Within r2SCAN+rVV10, a surface N atom (bonded to 2 H and Si, and to Hf of the adsorbate; level with the adsorbate-free surface's top heavy atom) beside intact adsorbed HfF4 on β-Si3N4(0001) slab terminated by 6.0 NH2 and 6.0 NH per square nanometer of surface (coverage 0.67 per nm²) is found to have a bond distance R(N–H) of 1.02 angstrom, a bond distance R(N–Si) of 1.80 angstrom and a length of the N-Hf bond to the adsorbed species of 2.24 angstrom.